## Al₂As₃Ga₄P₃ (P3m1, No. 156), under uniaxial strain of +1% in the [112̄0] direction, other dimensions fixed
HSE06@PBE results
computed band gap: 1.50 eV

## S₄Se₄Sn₃Ti (P3m1, No. 156)
DFT-PBE results
computed band gap: 0.18 eV

## ordered AlSb₀.₂₅P₀.₇₅ (P4̄3m, No. 215), ε_[001] = +2%, uniaxial
HSE06@PBE results
computed band gap: 1.18 eV

## AlInN₃Sc (P3m1, No. 156)
GW (G0W0 from PBE) results
computed band gap: 2.81 eV

## Ge₆PbSi₅ (Pmm2, No. 25)
DFT-PBE results
computed band gap: 0.00 eV

## Ag₃InO₂ (Cmme, No. 67), under 4 GPa
r2SCAN+D3(BJ) results
computed band gap: 0.00 eV

## GeO₄Ti (Cmmm, No. 65), +2% biaxial strain parallel to (100), zero out-of-plane strain
B3LYP results
computed band gap: 2.89 eV

## BaF₇HSr₃ (Amm2, No. 38)
HSE06@PBE results
computed band gap: 5.96 eV

## Mg3ZnO4 (Cmmm), +1.5% uniaxial strain along [100]
HSE06@PBE results
computed band gap: 4.91 eV

## HfO₆Si₂ (C222, No. 21)
HSE06@PBE results
computed band gap: 6.62 eV

## In₃SbTe₆ (R3m, No. 160)
rev-vdW-DF2 results
computed band gap: 0.00 eV

## MgB2TiO6 (R-3)
DFT (LDA) results
computed band gap: 3.02 eV

## HfKLaO₆Zr (I4̄, No. 82)
DFT-PBE results
computed band gap: 3.81 eV

## C₂MoSi (P3m1, No. 156), +1% (101̄0) biaxial strain
r2SCAN+SOC results
computed band gap: 0.00 eV

## ordered Rb₀.₅Na₀.₅PbCl₃ (P4/mmm, No. 123)
DFT-HSE06 results
computed band gap: 2.36 eV

## c-BN, +2% (001) biaxial strain
mBJ results
computed band gap: 5.29 eV
experiment: unstrained BN (cubic, F-43m): band gap 6.4 eV

## thortveitite-type Ge₂In₂O₇ (C2/m, No. 12), ε_[001] = +1%, uniaxial
GW (G0W0 from PBE) results
computed band gap: 3.70 eV
experiment: unstrained Ge2In2O7 (C2/m): band gap 4.43 eV

## ordered Ge₀.₂₅Si₀.₇₅O₂ (Cmmm, No. 65), +2.4% biaxial strain parallel to (001), zero out-of-plane strain
PBE0@PBE results
computed band gap: 6.15 eV

## ordered AgCl₀.₂₅I₀.₇₅ (P3m1, No. 156), under uniaxial strain of +2% in the [112̄0] direction, other dimensions fixed
PBE0@PBE results
computed band gap: 2.89 eV

## ordered Ga₀.₅Sc₀.₅N (Cm, No. 8), using the GaAlN₂ cell parameters
DFT-PBE results
computed band gap: 3.02 eV

## α-quartz O₂Si (P3₁21, No. 152), -3% (0001) biaxial strain
DFT (LDA) results
computed band gap: 5.76 eV
experiment: unstrained O2Si (quartz, P3121): band gap 9.0 eV (approximate)

## Br₂Cl₂Nb (Cm, No. 8), under 3 GPa
GLLB-SC results
computed band gap: 1.61 eV

## Al₂Cu (P3̄m1, No. 164), +2.4% biaxial strain parallel to (0001), zero out-of-plane strain
DFT-PBEsol results
computed band gap: 0.00 eV
experiment: unstrained Al2Cu (Al2Cu type, I4/mcm): band gap 0 eV (a metal, no gap)

## CdFeOS (R3m, No. 160), using the MnFeOS cell parameters
DFT (LDA) results
remark: doubtful: the gap is so narrow that the bands may be crossed or inverted
computed band gap: 0.08 eV